DFT results

Q: What does hybrid DFT (HSE06) give for KNiGa2(PO4)3·2H2O (C2/c)?
A: The sizes of the largest moments within atomic spheres (Ni) is 1.74 μB.

Task: estimate the r²SCAN+U shifted to the HSE06 gap result for Ca₉Y₃Co₄O₂₄ (P1).
Answer: calculated onset above band gap 0.03 eV, onset of direct absorption at 10 per μm 1.82 eV, direct absorption at 589 nm 27 per μm and efficiency of an ideal solar cell 0.5 μm thick by direct absorption 30.8 %